Computed values

| Crystal | Space group | Case | Theory | Remark | Result |
|---|---|---|---|---|---|
| 4H-SiC | - | La_C, at the 2b position with 4 silicon neighbors averaging 1.88 Å away, atoms exchanged with the elements in their pure form | r2SCAN with HSE06 band edges | not converged with the cell's size; not checked against measurements | defect formation energy E^f for a mid-gap Fermi level 11.54 eV; ground-state defect charge for EF − EV = Eg/2 2 e |
| baddeleyite-type HfO2 | - | K_i, Δμi = 0 for all elements, relative to the elemental phases | rev-vdW-DF2 with HSE06 band edges | a lower state may be missing; not checked against measurements | defect formation energy E^f for a mid-gap Fermi level 4.25 eV; ground-state defect charge for EF − EV = Eg/2 1 e |
| alpha-GeTe | - | Sr_Ge, Δμi = 0 for all elements, relative to the elemental phases | r2SCAN+rVV10 with HSE06 band edges | not checked against measurements | defect formation energy E^f for a mid-gap Fermi level -3.05 eV; ground-state defect charge for EF − EV = Eg/2 0.00 e |
| anatase TiO2 | I41/amd, No. 141 | Ca_Ti, Δμi = 0 for all elements, relative to the elemental phases | HSE06 | a hybrid suits this metal reservoir poorly; not checked against measurements | defect formation energy E^f for a mid-gap Fermi level 4.97 eV; ground-state defect charge for EF − EV = Eg/2 -2 e; defect formation energy ΔHD,q (q = +2, EF = EV) 4.10 eV; defect formation energy ΔHD,q (q = 0, EF = EV) 6.35 eV; defect formation energy ΔHD,q (q = -2, EF = EV) 8.65 eV |